With CCSD(T)//ωB97X-D3(BJ), we obtain for Fe⁺ production in the gas phase through e⁻ + FeH → Fe⁺ + H + 2e⁻ (remark: not checked against measurements; spin-contaminated; a ground state's spin is unsure) a 0 K thermochemical limit for the reaction of 9.65 eV.
Calculations on the gas-phase dissociative ionization e⁻ + ScHEt2 → ScEt2 + H⁺ + 2 e⁻ with PBE0-D3(BJ)//ωB97X-D3(BJ) (remark: not checked against measurements) yield a 0 K thermochemical limit for the reaction of 16.72 eV.